| compound | space group | functional | remark | ΔE_mix vs. Cmcm MoRh2 and Cmcm WRh2 [meV atom⁻¹] |
|---|---|---|---|---|
| monoclinic ordered Mo0.25W0.75Rh2 | Cm | BEEF-vdW | doubtful: it includes the strain energy of another functional's geometry | -0.088 |